Computed values

With r²SCAN, we obtain for an In atom (neighbours O at 2.02, 2.10, 2.11 and 2.12 Å; nearest metal Ga at 3.15 Å; 2.68 Å from the defect) at interstitial H (charge 0; as H on metal; nearest metals Zn at 1.7 Å, In at 2.1 Å, In at 2.7 Å, In at 3.1 Å and Ga at 3.3 Å) in amorphous InGaZnO4 (remark: a learned potential made the glass; the structure isn't a minimum in HSE06; this form is never the stable one in HSE06) a s-channel spin population in the atom's projector augmented-wave sphere of -0.003 electrons, an atomic p spin population (PAW sphere) of -0.003 electrons and an atomic d spin population ρd within the PAW radius of -0.001 electrons.